Simulation summary

formula, symmetry, case, theory, remark, defect formation energy [eV]
monoclinic V₆C₅, C2/m, "neutral interstitial N, 33-atom cell, V-rich growth conditions", r²SCAN, -, -0.28
Ca6NiAs2, P-62m, "neutral Ni-on-As antisite, 27-atom cell, from the pure elements", LDA, doubtful: it includes the strain energy of another functional's geometry, 3.52